Calculated properties

Crystal; Space group; Case; Functional; Remark; Result
pristine C54 TiSi2(001); -; "surface Ti atom (bonded to 6 Si, and to O and C of the adsorbate; 0.1 Å above the adsorbate-free surface's top heavy atom) beside intact adsorbed CO, coverage 0.64 per nm²"; PBEsol ΔSCF on r2SCAN+rVV10 geometries; "its lab check passed, but had no case like this; the thin slab distorts; the surface is metastable, as it has a lower form"; core-level Ti 2p3/2 binding-energy shift (relative to the substrate's own line) 0.69 eV
clean monoclinic HfO2(-111) substrate after CF2 adsorption; -; coverage 0.76 per nm², intact; r2SCAN+rVV10; at best metastable, as a reacted form is lower in r2SCAN+rVV10; "net Bader charge on the adsorbate -0.02 e; vacuum level shift on adsorption 0.65 eV"
glassy InGaZnO4; -; "O atom (bonded to 2 In, 1 Ga and 1 Zn; 3.03 Å from the defect) at an O vacancy holding two H (charge 0; as two H on metals; the missing O was bonded to 1 In and 2 Ga; nearest metals Ga at 2.0 Å, Ga at 2.0 Å, In at 2.4 Å, Zn at 2.9 Å and Zn at 3.0 Å)"; LAK on r2SCAN geometries; "such values missed their lab check; a learned potential made the glass"; quadrupole coupling C_Q of ¹⁷O 4.34 MHz
amorphous SiO2 surface with an OH density of 4.1 nm⁻²; -; "tetrakis(tert-butoxo)hafnium adsorbed on a full inhibitor layer of butylphosphonic acid (bound by BuPO3H2 + OH* → PC4H10O3* + H2O; 3.4 per nm²), less one molecule per cell,, 1.45 nm² cell"; transition-state theory on ωB97M-V//r2SCAN+rVV10; "not checked against measurements; one patch of a glass that a learned potential made; the slab has a lower form; with estimated vibrations"; "log10 of the rate constant of molecular desorption in s⁻¹ (150 °C) 8.0; log10 of the rate constant of molecular desorption in s⁻¹ (250 °C) 11.3"
SiC; P63mc; 4H polytype, in biaxial tension in (10-10), equal strains in the plane, free along its normal; r2SCAN; -; "distance between the Si-C neighbours that the load stretches most (at 0% biaxial strain) 1.894 Å; distance between the Si-C neighbours that the load stretches most (at 0.8% biaxial strain) 1.907 Å; distance between the Si-C neighbours that the load stretches most (at 2% biaxial strain) 1.928 Å; distance between the Si-C neighbours that the load stretches most (at 4% biaxial strain) 1.964 Å; distance between the Si-C neighbours that the load stretches most (at 6% biaxial strain) 2.004 Å; distance between the Si-C neighbours that the load stretches most (at 8% biaxial strain) 2.046 Å"
a free-standing (01-12) film of 8 cation layers cut from α (corundum, R-3c) Al2O3; -; indexed on a 4.8 × 4.8 × 13.0 Å cell, at +2% biaxial strain, bare; one-shot HSE06 on r2SCAN+rVV10 orbitals and geometries; "not checked against measurements; the k-mesh can miss a band edge"; electron affinity (from the bulk band edge, mean of both faces) 0.29 eV
wurtzite Ga0.75Sc0.25N alloyed with Lu at 12.5% of the cation sites; -; stress-free, one quasi-random Ga30Sc12Lu6N48 cell, single domain; LDA; not checked against measurements; "elastic constant C11 271 GPa; elastic constant C12 150 GPa; elastic constant C13 130 GPa; elastic constant C33 194 GPa; elastic constant C44 77 GPa"
SrHg2; P6/mmm; r2SCAN structure; HSE06; the lattice has imaginary phonons at 295 K in one or more functionals; mean Fermi velocity 8.39 ×10⁵ m/s